Computed values

r2SCAN+rVV10 run on Sn2BiNbO6 (R3) finished: cell length a = 5.550 Å, unit-cell edge length c = 19.71 Å, density = 6.018 g/cm³, nearest-neighbor distance averaged over all atoms = 2.063 Å